Computed values

C$_7$Si$_4$Ti$_3$ in R3m, #160, +2% equibiaxial strain in (10$\bar{1}$0), other strain components zero by PET-OMat-S (machine-learned potential) -> strain energy 12.42 meV per atom, ⟨σ$_∥$⟩ (tension positive) 8.158 GPa
Ba3Hf2S7 in I4/mmm by DFT (PBEsol) (remark: without LO-TO splitting) -> highest Γ-point phonon frequency 383 cm-1
titanium tungsten nitride (Ti$_2$W$_3$N$_5$) in P$\bar{6}$m2, #187 by DFT (PBEsol) -> ρ$_{ab}$ (phonon-limited, 300 K) 40.18 uOhm cm, phonon contribution to the c-axis resistivity at 300 K 74.36 uOhm cm, electron-phonon coupling constant λ 0.454, conduction-electron mean free path at 300 K 5.665 nm
AsBaISr in R3m, #160, +1.6% equibiaxial strain in (11$\bar{2}$0), other strain components zero by DFT-LDA -> calculated E$_{gap}$ 1.15 eV
Al$_2$As$_4$In$_3$P in R3m, #160 by r2SCAN meta-GGA -> electron band mass 0.07 m0
delta-Al$_3$Pd$_2$ in P$\bar{3}$m1, #164, under 4.5 GPa by HSE06 hybrid DFT (remark: without LO-TO splitting) -> highest Γ-point phonon frequency 353 cm-1
Zr-Ti-Sn compound ZrTiSn in P4/nmm, #129 by optB88-vdW -> volume per atom 20.9 Å³/atom
samarium gallium selenide (SmGaSe$_2$) in Pm, #6 by MACE-MPA-0 (machine-learned potential) -> B$_0$ 62 GPa
silver cadmium vanadium telluride (Ag$_2$CdVTe$_4$) in I$\bar{4}$2m, #121 by PBEsol+DMFT -> largest screened d-shell local moment in the paramagnetic phase 1.456 μ_B, largest instantaneous d-shell magnetic moment 2.253 μ_B, m*/m$_{band}$ 2.476
francium rhodium fluoride (Fr$_2$RhF$_5$) in P4/mmm, #123, under biaxial strain of -1% in the (001) plane by DFT (PBEsol) -> lowest Γ-point phonon frequency excluding acoustic modes (imaginary reported as negative) -89.07 cm-1
Nb-Zn-In compound NbZnIn$_2$ in P4/mmm, #123 by MACE-MPA-0 (machine-learned potential) -> volume per atom 18.8 Å³/atom
scandium aluminum nitride (Sc$_2$AlN$_3$) in C2/m, #12 by DD-r2SCANH -> calculated E$_g$^dir 2.552 eV
Ni-Au compound Ni$_5$Au in P4/mmm, #123 by DFT-LDA -> ΔH$_f$ 0.11 eV/atom
Hf-Rh-Pd-Sn compound HfRhPdSn in F$\bar{4}$3m, #216 by HISS -> D(E) averaged from about 0.2 eV below to about 0.2 eV above E$_F$ 0.418 states/eV per atom, avg. Fermi velocity v$_F$ 5.553 10⁵ m/s
ZnGeO3 in Amm2, +2.4% uniaxial strain along [010], other dimensions held by r2SCAN+D3(BJ)-ATM -> low-frequency dielectric constant 6.7
Sr3Zn3BiAs2H3 in R3, at 7.5 GPa by DD-r2SCANH -> calculated E$_{gap}$ 1.95 eV
radium thallium tantalum oxide (Ra$_2$TlTaO$_6$) in Fm$\bar{3}$m, #225 by HSE06 hybrid DFT -> electron band mass 0.35 m0
zinc telluride (ZnTe) in P6$_4$22, #181, uniaxial strain ∥ [0001]: +1.5% by DD-RSH-CAM -> calculated E$_{gap}$ 1.42 eV [experimental value: unstrained ZnTe (F-43m): band gap = 2.26 eV (bulk)]
Ba-Mg-Zn-Cu compound Ba$_3$MgZn$_2$Cu$_6$ in C2/m, #12 by r2SCAN+SOC (remark: doubtful: it includes the strain energy of another functional's geometry) -> BaMgCu$_2$–BaZnCu$_2$ mixing energy (R$\bar{3}$m endmembers as reference) 5.838 meV per atom
Sr-Ag-Mg compound Sr$_2$AgMg in P4/mmm, #123 by MS2 -> D(E) averaged from about 0.2 eV below to about 0.2 eV above E$_F$ 0.930 states/eV per atom
Br$_4$CdCl$_2$IrRb in C2, #5, under biaxial strain of +3.6% in the (100) plane by HSE06 hybrid DFT -> calculated E$_g$^dir 3.330 eV
La$_6$N$_2$SSe$_3$ in C2, #5 by PET-OMat-S (machine-learned potential) -> lowest Γ-point phonon frequency excluding acoustic modes (imaginary reported as negative) 29.38 cm-1
potassium rubidium oxide (KRbO$_2$) in Imm2, #44 by DFT-LDA -> ΔH$_f$ -1.50 eV/atom
calcium zirconium phosphide (CaZrP) in P4/nmm, #129 by DFT (PBEsol) -> D(E) averaged from about 0.2 eV below to about 0.2 eV above E$_F$ 0.354 states/eV per atom, G$_{Hill}$ 46.02 GPa, VRH-averaged elastic modulus E 115.3 GPa, elastic stiffness coefficient c$_{11}$ 134.2 GPa, elastic stiffness coefficient c$_{12}$ 77.19 GPa, elastic stiffness coefficient c$_{13}$ 37.02 GPa